Calculated properties

PBEsol run on orthorhombic VPt₅Ni₆ (001) (space group Immm), 16.9 Å film finished: γ_surf = 2.25 J m-2
EAM (force field) run on cubic Fe₂CoAl (110) (space group F4̄3m), 8.0 Å film finished: γ_surf = 1.58 J m-2
r²SCAN+rVV10+SOC run on orthorhombic CaPtH₄ (110) (space group Immm), 12.0 Å film finished: γ_surf = 0.50 J m-2
MACE-MPA-0 (machine-learned potential) run on tetragonal Fe₄Co₃PtNi₂ (110) (space group P4mm), 4.0 Å film finished: γ_surf = 1.98 J m-2
PBEsol run on CaIn2Ge2 (space group P-3m1), (11-20) surface, 6.6 Å film finished: γ_surf = 0.74 J m-2
HISS run on Ca3Pd4Sn2 (space group C2/m), (010) surface, 4.5 Å film (remark: doubtful: it includes the strain energy of another functional's geometry) finished: γ_surf = 0.93 J m-2
HSE06 run on trigonal Sc₂Ni₆Si (0001) (space group P3̄m1), 5.3 Å film (remark: doubtful: it includes the strain energy of another functional's geometry) finished: γ_surf = 1.52 J m-2
r²SCAN+rVV10 run on MgPbSe2 (space group R3m), (11-20) surface, 6.0 Å film finished: γ_surf = 0.55 J m-2